Calculated properties

| formula | symmetry | case | method | remark | result |
|---|---|---|---|---|---|
| diamond cubic Si | Fd-3m | Ir on Si's site, net spin 0 μB at charge +1 and 1 μB at charge 0 | DD-r2SCAN | such barriers missed their lab check, and real ones can be far lower | Marcus capture barrier (electron capture at charge +1) 0.32 eV; Marcus capture barrier (hole capture at charge 0) 0.35 eV |
| vitreous La2Si2O7 | - | one He atom, guest stationary in the most stable position of one cell, its centre 2.43 Å from the nearest atom of the empty glass, nearest guest–host pair He–O at 2.54 Å | r2SCAN+rVV10 | a learned potential made the glass | harmonic wavenumber of the guest with the glass held still (highest mode) 320 cm-1; harmonic wavenumber of the guest with the glass held still (2nd highest mode) 240 cm-1; harmonic wavenumber of the guest with the glass held still (3rd highest mode) 180 cm-1 |
| gallium arsenide | F-43m | Be substituting for Ga at the Ga core of an intrinsic (vacancy-type) Frank partial, Burgers vector b = 1/3⟨111⟩, dislocation line ∥ ⟨110⟩, stacking fault plane (111), most stable core found, defect spacing along the line 16.0 Å | HSE06 on r2SCAN geometries | the same calculation in r2SCAN missed its lab check in Si; includes the potential of a charged line, which depends on the cell | binding energy to the dislocation (positive if they attract, charge -1) 0.14 eV |
| P6_3mc ZnO with a substitutional As_Zn concentration of 5.9×10²⁰ cm⁻³ (1.39% of Zn sites) | - | q = 0 dopants in a periodic supercell, undoped-host r2SCAN lattice parameters, site symmetry Cs, scalar-relativistic | LAK on r2SCAN geometries | the same calculation in HSE06 missed its lab check; another form is close in energy, and other methods may prefer it | optical effective mass along c (undoped host with as many electrons in rigid bands) 0.389 m_e; optical effective mass perpendicular to c (undoped host with as many electrons in rigid bands) 0.403 m_e |
| germanium | Fd-3m | ordered substitutional alloy with O occupying 1/16 of the Ge sites, neutral Imm2 Ge15O cell, (111)[11-2] shear, other stress components relaxed | r2SCAN | the cell distorts with no load, and only one orientation of that was followed | strain energy (at 1.4% shear strain) 0.4 meV/atom; strain energy (at 3.5% shear strain) 2.9 meV/atom; strain energy (at 7% shear strain) 11.1 meV/atom; strain energy (at 10.5% shear strain) 24.1 meV/atom; strain energy (at 14% shear strain) 41.0 meV/atom; strain energy (at 17.5% shear strain) 60.9 meV/atom |
| added argon atom in amorphous TaN | - | in one cell, at the highest saddle of the easiest endless path, with nearby atoms Ta 2.41, Ta 2.43, N 2.45, Ta 2.47, N 2.48, N 2.56, Ta 2.57, N 2.60 Å away, without zero-point energy | r2SCAN | not checked against measurements; a saddle's energy may be too low, if the glass itself settled; for H in metallic glasses such barriers are mostly above the measured ones; a learned potential made the glass | activation energy of permeation (per atom, from Ar gas) 8.68 eV; activation energy of diffusion 5.34 eV |
| isolated Co atom adsorbed on Mo(110) covered by two pseudomorphic Ag overlayers | - | - | PBEsol | not checked against measurements; the added element's arrangement is assumed | hopping diffusion barrier in the second easiest direction 0.471 eV; barrier for exchange with a surface atom 0.813 eV |
| gaseous HfH(iPr)3 | - | name: hydridotriisopropylhafnium | binary-encounter-Bethe (BEB) theory on Hartree-Fock orbitals with an ωB97M-V threshold | not checked against measurements | electron-impact ionization rate coefficient (Maxwellian electrons, kT = 2 eV) 1.2e-15 m³/s; electron-impact ionization rate coefficient (Maxwellian electrons, kT = 3 eV) 8e-15 m³/s |
| monoclinic ZrO2 | P21/c | La on Zr's site next to a vacancy of O, in its lowest form at each charge | DD-r2SCAN | not checked against measurements | transition level above valence band (+1/0) 4.29 eV; pressure coefficient of the transition level's height above the valence band (+1/0) 2 meV/GPa; pressure coefficient of the transition level's depth below the conduction band (+1/0) 0 meV/GPa |
| gas-phase ion-pair formation e⁻ + Sc(OH)(OiPr)2 → Sc(OH)(OiPr)⁺ + OiPr⁻ + e⁻ | - | - | r2SCAN-D4//ωB97X-D3(BJ) | not checked against measurements | thermochemical threshold energy at 0 K 8.75 eV |
| gas-phase ligand exchange Rh(CH2CHCH2)3 + Al(N(CH3)2)3 → Rh(CH2CHCH2)2(N(CH3)2) + Al(CH2CHCH2)(N(CH3)2)2 | - | - | ωB97X-D3(BJ) | - | transition-state entropy at 298 K and 1 bar (relative to the separated reactants, singlet path, step 1 of 2) -178.6 J/(mol K); zero-point contribution to the transition-state enthalpy (relative to the separated reactants, singlet path, step 1 of 2) -1.9 kJ/mol |
| the reaction CoCp(CO)2* → Co(cyclo[CCHCHCHCH])(CO)2* + H* on Si-terminated CoSi2(111) precovered with 3.4 (Cp) per nm² | - | 1.49 nm² cell | optB88-vdW//rev-vdW-DF2 | the same calculation in rev-vdW-DF2 missed its lab check on clean surfaces' barriers; the barrier may be far too high, as the path may not begin at the reactant's lowest pose; the surface itself rearranges; the layer rearranges into a higher form than its reference, and a lower one may exist; the search may have missed a lower arrangement of the layer | activation barrier from the adsorbed reactant 2.03 eV; energy of the transition state relative to the gas-phase reactant 1.19 eV |
| alpha-alumina | - | Ag interstitial (Ag_{i}), net magnetization 2 μB (q = +3), 1 μB (q = +2) | HISS | the same atoms are lower as another defect; such barriers missed their lab check, and real ones can be far lower | classical capture barrier from the configuration-coordinate curves (hole capture at charge +2) 0.01 eV; Marcus capture barrier (hole capture at charge +2) 0.01 eV |
| reaction Ru(Me-amd)2(CO)2* → Ru(CH3NC(CH3)NCH2)(Me-amd)(CO)2* + H* on Ru(10-15) precovered with 11.8 H per nm² | - | 1.69 nm² cell, Me-amd: N,N'-dimethylacetamidinate | rev-vdW-DF2 | - | C-H distance in the transition state (breaking bond) 1.52 Å; magnitude of the transition state's imaginary frequency (rigid slab) 894 cm-1; net Bader charge on the adsorbate in the transition state -1.01 e; zero-point correction to the forward barrier -0.18 eV |
| a single Pt adatom on Ag(111) under 1.5% of biaxial tension | - | - | transition-state theory on PBEsol with r2SCAN+rVV10's prefactor | not checked against measurements; only a scale, as the barrier is under 3 kT | rate per path of hopping in the easiest direction (25 °C) 1.4e+11 s⁻¹; rate per path of hopping in the easiest direction (100 °C) 2.3e+11 s⁻¹; rate per path of hopping in the easiest direction (250 °C) 4.3e+11 s⁻¹; rate per path of hopping in the easiest direction (400 °C) 6e+11 s⁻¹ |
| zircon-type hafnium silicate | - | Y dopant on a Hf site next to a B dopant on a Si site (YHf–BSi), charge -1, spin 1/2, about Cs symmetry, nucleus: B with 4 O at 1.46 to 1.49 Å, part of the defect, 1.48 Å from the atom with the most spin | r2SCAN on HSE06 geometries | in a test radical the isotropic part was over 25% off the all-electron value | isotropic ¹¹B hyperfine coupling a -21.6 MHz; axial ¹¹B hyperfine coupling b (A∥ = a + 2b) -2.77 MHz |
| antiferrodistortive strontium titanate | - | Ru dopant on a Ti site (RuTi), net magnetization 3 μB (q = +1), 2 μB (q = 0) | HSE06 | depends on the cell's size; may include a distortion of the host itself; such values missed their lab check | relaxation energy (charge +1, from the geometry of charge 0) 0.88 eV; Huang Rhys factor (charge +1, from the geometry of charge 0) 15; effective phonon energy (charge +1, along the +1/0 configuration coordinate) 47 meV; relaxation energy (charge 0, from the geometry of charge +1) 0.89 eV; Huang Rhys factor (charge 0, from the geometry of charge +1) 15; effective phonon energy (charge 0, along the +1/0 configuration coordinate) 50 meV |
| Hf-on-In substitutional defect near the amorphous HfO2/amorphous In2O3 heterointerface | - | z = 3.0 Å into a-In2O3 (z = 0 at interface 1), bonding neighbors: 6 O | TASK | one site in one model; shallow levels aren't counted; includes a wider rearrangement of the stack | stable charge with the Fermi level at the VBM of amorphous In2O3 3 e; stable charge with the Fermi level at the CBM of amorphous In2O3 1 e |
| (100) surface of β-ZrF4 with one ZrF4 unit added | - | ligand transfer F* + Si(CH3)3(NMe2) → NMe2* + SiF(CH3)3, which hands NMe2 to the added Zr atom (originally bonded to 6 F), surface area of 1.54 nm² per cell | rev-vdW-DF2//r2SCAN+rVV10 | not checked against measurements | adsorption energy before reaction (negative if bound) -1.20 eV; reaction energy (from the separated reactants to the separated products) -0.11 eV; reaction energy (from the separated reactants to the adsorbed products, before desorption) -0.97 eV; desorption energy of the gaseous product 0.85 eV; reaction energy (from the separated reactants to the separated products, in the surface's lowest form found) -0.29 eV |
| NiCl2 adsorbed on Ni/Si-terminated NiSi(111) precovered with 5.2 CH3 per nm² | - | 1.16 nm² cell | optB88-vdW//rev-vdW-DF2 | the same calculation in rev-vdW-DF2 missed its lab check on clean surfaces; the layer rearranges into a higher form than its reference, and a lower one may exist; it may split as it lands | adsorption energy (negative if bound) -3.12 eV; change in adsorption energy from the clean surface (positive if weaker) 0.91 eV |
| tetragonal barium titanate | - | Pd interstitial (Pd_{i}) | HSE06 | the perfect host is probably unstable at 0 K; a lower state may be missing; less sure for a partly filled d or f shell; the host's gap is unsure; this method missed its lab check | transition level above valence band (+2/+1) 2.93 eV; transition level below conduction band (+2/+1) 0.42 eV; transition level above valence band (+1/0) 3.22 eV; transition level below conduction band (+1/0) 0.13 eV |
| adsorbate-free Ir(111) | - | band of the Ir-H stretch of IrH bonded to 9 Ir and Si (one mode per cell) at the reacting site after the step SiH3* → SiH2* + H* (earlier: SiH4 dissociates at its bond to H), in-plane cell area of 1.0 nm² | PBEsol | one H had left the Si atom beforehand, which the equation doesn't show; the product may have lower forms | mean length of the stretching bonds 1.613 Å |
| vanadium trialuminide | I4/mmm | D0₂₂, uniaxial tension along [100], other stresses relaxed | RPBE | the same calculation in r2SCAN missed its lab check; in r2SCAN an instability sets in before the peak | ideal tensile strength (first peak of the true stress) 17.8 GPa |
| non-crystalline ZrO2 layer over a non-crystalline Al2O3 underlayer | - | Zr atom (bonded to 6 O at 2.08 to 2.22 Å and 1 H at 2.15 Å; bonded to the added H; 4.8 Å into the amorphous ZrO2 from the interface) at interstitial H (charge -1; 4.0 Å into the amorphous ZrO2 from the interface) in a stack | PBEsol ΔSCF on HSE06 geometries | atoms' shifts narrowly missed their lab check; one small model of the interface; includes a wider rearrangement of the stack | core-level Zr 3d binding-energy shift (relative to the same atom without the defect) -0.21 eV; initial-state part of the Zr 3d shift (relative to the same atom without the defect) -0.06 eV; final-state (screening) part of the Zr 3d shift (relative to the same atom without the defect) -0.15 eV |
| beta-Ga2O3 | C2/m | N on O's site next to a vacancy of Ga, on the Ga site with 4 O neighbours at a mean 1.84 Å and the O site with 3 Ga neighbours at a mean 1.91 Å, net spin 1 μB at charge +3 and 0 μB at charge +2, in a metastable form at charge +2 | HSE06 | one charge is never the lowest (negative U); the same atoms are lower as another defect; it has rearranged away from the named sites; the host also self-traps holes; such energies were too low in their lab check | vertical photoionization energy (hole release from charge +3) 3.81 eV |
| Ru(acac)2 on the Al/Ru-terminated RuAl(110) surface | - | acac: acetylacetonate | r2SCAN+rVV10//rev-vdW-DF2 | the same calculation in rev-vdW-DF2 missed its lab check; the slab's lower magnetic state isn't used | formation energy (against Ru(s), CH4(g), H2O(g) and H2(g)) 9.46 eV |
| Ru-site Nb in amorphous Ru50Zr50 | - | mean value over the sites sampled | r2SCAN | not checked against measurements; a learned potential made the glass; some hops differ from the host atom's; sites were chosen for an easy hop of the host's atom | binding energy to a neighbouring Ru vacancy (positive if they attract) -0.33 eV |
| monoclinic HfO2 | P21/c | Te on O's site, charge +1, spin 1/2, on the O site with 3 Hf at a mean 2.08 Å, about C1 symmetry, nucleus: O with 3 Hf at 2.05 to 2.16 Å, 3.18 Å from the atom with the most spin | r2SCAN on HSE06 geometries | this charge is never the stable one; in a test radical the isotropic part was over 25% off the all-electron value | isotropic ¹⁷O hyperfine coupling a -11.1 MHz; axial ¹⁷O hyperfine coupling b (A∥ = a + 2b) -3.60 MHz |
| disilicon dinitride oxide | Cmc21 | Al interstitial (Al_{i}), most stable configuration on the diffusion path | r2SCAN | not checked against measurements | lowest principal value of the elastic dipole (positive if it expands the crystal) (charge +3, Fermi level at the valence band top) -24.8 eV; middle principal value of the elastic dipole (positive if it expands the crystal) (charge +3, Fermi level at the valence band top) -21.8 eV; highest principal value of the elastic dipole (positive if it expands the crystal) (charge +3, Fermi level at the valence band top) -19.1 eV |
| reaction Al(EtCp)(CH3)2* → Al(CH3)2* + (EtCp)* on Al-terminated NiAl(100) | - | - | r2SCAN+rVV10//rev-vdW-DF2 | the same calculation in rev-vdW-DF2 missed its lab check; an adsorbate's ring lies on the surface, and has nearly left its metal; no saddle, as the path falls straight to the products | energy of the proposed path's top above the adsorbed reactant 0.09 eV |
| amorphous gallium zinc oxide with an atomic Ga:Zn ratio of 1:1 | - | O atom (bonded to 2 Ga and 1 Zn at 1.85 to 1.94 Å), undefected host, quenched structure no. 4 | r2SCAN with semicore states | such values missed their lab check; a learned potential made the glass | quadrupole coupling C_Q of ¹⁷O 5.60 MHz |
| S migration (outward) at PtSi(011) (Si termination) | - | axes b < a < c, 1.3 S atoms/nm², from its most stable site up to 2.37 Å deep to that on the surface | rev-vdW-DF2 | not checked against measurements; a host atom moved far off its site; metastable, as a structure with a displaced host atom lies lower; the saddle leads to a state with a displaced host atom | overall barrier (without zero-point energy) 0.06 eV; zero-point correction to the barrier -0.02 eV; rate prefactor (300 °C) 7.7e+12 s⁻¹ |